DFT results

* Pd diffusing along the Σ11 (113)[1-10] STGB of fcc Cu: r²SCAN (remark: this method missed its lab check) migration barrier of the pair of substitutional Pd and a vacancy on Cu sites (along [1-10]) 0.46 eV, migration barrier of the pair of substitutional Pd and a vacancy on Cu sites (along [33-2]) 0.93 eV